Formula; System; Theory; Remark; r(O-Si) [angstrom]; d(O–Si_ads) [angstrom]
OH-terminated α-cristobalite SiO2(101) bearing 4.9 single Si–OH groups per square nanometer; "surface O atom (bonded to Si, and to Si of the adsorbate; 0.3 Å below the adsorbate-free surface's top heavy atom) beside the adsorbed product of the step O-Si(nPr)(OMe)2* + H2O → O-Si(OH)(OMe)2* + C3H8 (earlier: Si(nPr)(OMe)3 binds at O-H and loses OMe as MeOH), surface coverage 0.61 nm⁻²"; r²SCAN+rVV10; the product may have lower forms; 1.61; 1.62